formula & case & functional & remark & result \\
\hline
MoO2Br2 adsorbed on Si-terminated tetragonal MoSi2(112) precovered with 7.3 H per nm² & 1.24 nm² cell & rev-vdW-DF2 & the surface itself rearranges; the layer rearranges into a higher form than its reference, and a lower one may exist & shortest bond from adsorbate Mo to surface Si 2.49 Å; shortest bond from adsorbate Mo to surface Mo 3.17 Å; shortest bond from adsorbate Br to surface Si 2.38 Å; shortest bond from adsorbate O to surface Si 1.74 Å; shortest bond from adsorbate O to surface Mo 2.16 Å; longest Mo-Br bond length within the adsorbate 2.77 Å \\
MoOBr/Mo3Si(110) (Si-terminated, Si precoverage 17.7 nm⁻²) & simulation cell of 1.35 nm² in the surface plane & rev-vdW-DF2 & the surface itself rearranges; the search may have missed a lower arrangement of the layer & shortest bond from adsorbate Mo to surface Si 2.43 Å; shortest bond from adsorbate O to surface Si 1.65 Å; Mo-Br bond length within the adsorbate 2.48 Å; Mo-O bond length within the adsorbate 1.97 Å \\